Simulation summary

1. Hf2CN4 (space group P-3m1, No. 164), gap: HSE06, wavelength: 589, thickness: 500: r²SCAN with independent particles and HSE06's gap spread of the absorption onset energy E_onset between polarisations 0.46 eV, absorption coefficient at 589 nm 0.00 per μm, photovoltaic efficiency limit for an absorber thickness of 500 nm 0.0 %, high-frequency dielectric constant ε∞ in the independent-particle approximation 5.72, V-number 23.6
2. dysprosium orthovanadate (space group I41/amd, No. 141): r²SCAN+rVV10 density 5.85 g/cm^3, energy above the convex hull of competing phases -193 meV per atom